DFT results

Q: What does harmonic transition-state theory on RPBE//rev-vdW-DF2 give for the reaction CH3CH2I* → CH3CHI* + H* on Ru(0001) precovered with 1.3 dmpd per nm² (1.59 nm² cell, dmpd: 2,4-dimethylpentadienyl) (remark: only an estimate, as no saddle converged; further bonds break past the saddle)?
A: The log10 of the forward rate constant in s⁻¹ (200 °C) is 1.5, the log10 of the forward rate constant in s⁻¹ (300 °C) is 3.5, the log10 of the forward rate constant in s⁻¹ (400 °C) is 4.9 and the log10 of the backward rate constant in s⁻¹ (300 °C, per site at unit coverages) is 6.4.

Task: estimate the harmonic transition-state theory on optB88-vdW//rev-vdW-DF2 result for the reaction IrO(Cp)* → Ir(Cp)* + O* on Ir(100) (remark: the same calculation in rev-vdW-DF2 missed its lab check on barriers; an adsorbate's ring lies on the surface, and has nearly left its metal).
Answer: log10 of the forward rate constant in s⁻¹ (200 °C) 6.7, log10 of the forward rate constant in s⁻¹ (300 °C) 7.7 and log10 of the forward rate constant in s⁻¹ (400 °C) 8.4